Computed values

| formula | symmetry | theory | remark | lowest optical phonon at the zone centre (negative if imaginary) [cm⁻¹] |
|---|---|---|---|---|
| ScBi₃Se₂Te₄ | No. 44 | PET-MAD-S 1.6 (machine-learned potential) | - | -55.10 |
| Ni₃Bi | No. 139 | HSE | doubtful: it relaxed to a cell whose proportions differ from the given one's by over 8% | 133.3 |
| ordered Nb₀.₇₅Ta₀.₂₅Ru | No. 123 | GGA-PBEsol | - | 52.76 |
| Sr₂Ni₃ | No. 164 | HSE | - | 47.69 |